When Sr3CaO4 in Pm-3m is calculated with LDA, the V/N is 16 A^3/atom.
When rock salt CaS is calculated with LDA, the me* is 0.38 mₑ.
We ran GGA-PBE on zinc blende CdS in F-43m, no. 216 (-2.4% biaxial strain in the (001) plane) and found that its me* is 0.12 mₑ. Experimentally, unstrained CdS (phase not stated) has an electron mass of 0.2 m_e (isotropic).
We ran WC on MgZnTe2 in P-4m2, no. 115 (+0.5% biaxial strain in the (001) plane) and found that its direction-averaged hole mass mh (harmonic mean) is 0.278 mₑ.